SrMg3GeN4 (space group Cm) by r2SCAN -> G 70 GPa, tensile modulus 175 GPa